DFT results

Crystal & System & Theory & r(Ge–F) for the bond made in the reaction [Å] & Mayer bond order of the Ge–F bond formed in the reaction \\
\hline
exit-channel complex of the gas-phase RuF5 + GeH4 → RuHF4 + GeH3F ligand exchange & 2S + 1 = 4 & ωB97X-D3(BJ) & 1.80 & 0.70 \\